DFT results

With r2SCAN, we obtain for YMoN3 (Pmc21) an average on-site harmonic force constant for yttrium of 178 N/m, an average on-site harmonic force constant for molybdenum of 610 N/m and an average on-site harmonic force constant for nitrogen of 250 N/m.

Calculations on BaCu(PO4)F (P2_12_12_1, orthorhombic) with r2SCAN yield an average on-site harmonic force constant for barium of 91 N/m, an average on-site harmonic force constant for copper of 209 N/m, an average on-site harmonic force constant for phosphorus of 973 N/m, an average on-site harmonic force constant for oxygen of 323 N/m and an average on-site harmonic force constant for fluorine of 90 N/m.